| crystal | space group | method | 4d-projected local density of states at the Fermi level per eV per strontium atom | 5d-projected local density of states at the Fermi level per eV per gold atom | 2p-projected local density of states at the Fermi level per eV per nitrogen atom |
|---|---|---|---|---|---|
| Sr4AuN2 | No. 63 | r2SCAN+rVV10 | 0.29 | 0.020 | 0.21 |